Calculated properties

A (10-10) slab of Co3CaSi2 (P6/mmm) (Si termination above 2 Co and, on the other side, CaCo termination above Si) was studied in r2SCAN meta-GGA, where its mean surface energy equals 1.95 J/m² and its mean tensile surface stress averaged over directions equals 0.7 N/m.

Within r2SCAN meta-GGA, the v(N)–S(N) center in aluminum nitride (AlN) is found to have a binding energy (positive if they attract) (S_N(+1) + v_N(+2) → S_N–v_N(+3)) of -0.83 eV, a binding energy (positive if they attract) (S_N(+1) + v_N(+1) → S_N–v_N(+2)) of -0.34 eV, a binding energy (positive if they attract) (S_N(+1) + v_N(0) → S_N–v_N(+1)) of 0.49 eV, a binding energy (positive if they attract) (S_N(+1) + v_N(-1) → S_N–v_N(0)) of 1.26 eV, a binding energy (positive if they attract) (S_N(0) + v_N(-1) → S_N–v_N(-1)) of 1.60 eV and a binding energy (positive if they attract) (S_N(0) + v_N(-2) → S_N–v_N(-2)) of 1.46 eV.

A N(O) center in magnesium metagermanate ilmenite was studied in r²SCAN with HSE06 band edges (remark: further charges may be stable), where its unpaired electrons (charge +3) equals 0.00, its unpaired electrons (charge +2) equals 1, its unpaired electrons (charge 0) equals 1 and its unpaired electrons (charge -1) equals 0.00.

Within r²SCAN with HSE06 band edges, a v(O) center in Bi2S6O21 (P-1) (Wyckoff position 2i (0.23, 0.7, 0.03)) (remark: further charges may be stable) is found to have a transition level above valence band (-1/-2) of 5.05 eV and a transition level below conduction band (-1/-2) of 0.91 eV.